a-InGaZnO4 (cooling rate 270 K/ps), O atom (bonded to 1 In and 3 Zn; 3.32 Å from the defect) at an O vacancy holding one H (charge -1; as H on metal; the missing O was bonded to 1 In, 1 Ga and 2 Zn; nearest metals Zn at 1.8 Å, In at 2.0 Å, Ga at 2.2 Å, Zn at 2.3 Å and In at 3.4 Å) / DFT-r2SCAN (remark: such values missed their lab check; a learned potential made the glass; it may ionize in a larger cell; metals trap two of the electrons, and in HSE06 such forms are almost never as stable as charge +1; includes a lasting rearrangement of the glass) / oxygen-17 quadrupolar coupling C_Q 2.66 MHz / EFG asymmetry parameter η 0.26